Calculated properties

## Al3Sn in Pm-3m
r2SCAN+D3(BJ) results
density of electronic states g(E) within roughly 0.2 eV on either side of the Fermi level: 0.395 states/eV per atom
free-carrier plasma energy averaged over all directions: 11.86 eV
direction-averaged resistivity scaling figure of merit (ρ0λ): 5.654 10⁻¹⁶ Ω m²

## Sr2YLaIr in P4/mmm
AM05 results
density of electronic states g(E) within roughly 0.2 eV on either side of the Fermi level: 1.019 states/eV per atom

## YWB4 in P6/mmm
MS1 results
density of electronic states g(E) within roughly 0.2 eV on either side of the Fermi level: 0.265 states/eV per atom

## Ca2Mn3As2O2 in I-4m2
vdW-DF results
density of electronic states g(E) within roughly 0.2 eV on either side of the Fermi level: 0.479 states/eV per atom
spin polarisation of the electronic states near the Fermi level: -32.71 %
maximum local spin moment: 3.854 μB

## Zr6BSi2 in P-62m
OFR2 results
density of electronic states g(E) within roughly 0.2 eV on either side of the Fermi level: 0.815 states/eV per atom

## CaCo2SiSn in I4mm
LDA results
density of electronic states g(E) within roughly 0.2 eV on either side of the Fermi level: 0.478 states/eV per atom

## HgPbSnSe3 in P3m1
WC results
density of electronic states g(E) within roughly 0.2 eV on either side of the Fermi level: 0.156 states/eV per atom

## Ti3RuCN3 in Pmm2
r2SCAN results
density of electronic states g(E) within roughly 0.2 eV on either side of the Fermi level: 0.288 states/eV per atom

## LaAgN in P4/nmm
HISS results
density of electronic states g(E) within roughly 0.2 eV on either side of the Fermi level: 0.148 states/eV per atom
shear modulus (VRH average): 53.63 GPa
polycrystalline Young's modulus (Hill): 134.8 GPa
elastic modulus C11: 182.4 GPa
elastic modulus C12: 71.65 GPa
elastic modulus C13: 47.53 GPa

## Mo4VRu in P4/mmm
r2SCAN results
density of electronic states g(E) within roughly 0.2 eV on either side of the Fermi level: 0.864 states/eV per atom
free-carrier plasma energy averaged over all directions: 4.425 eV
in-plane Drude plasma frequency: 4.793 eV
intraband plasma frequency ωp (E ∥ c): 3.575 eV
direction-averaged resistivity scaling figure of merit (ρ0λ): 10.17 10⁻¹⁶ Ω m²
(ρλ)_ab: 8.656 10⁻¹⁶ Ω m²

## Ti3Nb2Zn in Cmmm
r2SCAN results
density of electronic states g(E) within roughly 0.2 eV on either side of the Fermi level: 1.268 states/eV per atom
free-carrier plasma energy averaged over all directions: 4.324 eV
direction-averaged resistivity scaling figure of merit (ρ0λ): 8.789 10⁻¹⁶ Ω m²

## TiMo2CN2 in P3m1
optB86b-vdW results
density of electronic states g(E) within roughly 0.2 eV on either side of the Fermi level: 0.389 states/eV per atom
spin polarisation of the electronic states near the Fermi level: -8.32 %
maximum local spin moment: 0.176 μB

## MgYPdAg in F-43m
LDA results
density of electronic states g(E) within roughly 0.2 eV on either side of the Fermi level: 0.599 states/eV per atom
avg. Fermi velocity vF: 6.324 10⁵ m/s

## CaCu2P2 in P-3m1
PBEsol results
density of electronic states g(E) within roughly 0.2 eV on either side of the Fermi level: 0.690 states/eV per atom

## In2AlNSb2 in I-4m2
r2SCAN results
density of electronic states g(E) within roughly 0.2 eV on either side of the Fermi level: 0.184 states/eV per atom

## RhNiP in F-43m
HSE12s results
density of electronic states g(E) within roughly 0.2 eV on either side of the Fermi level: 0.362 states/eV per atom
avg. Fermi velocity vF: 7.097 10⁵ m/s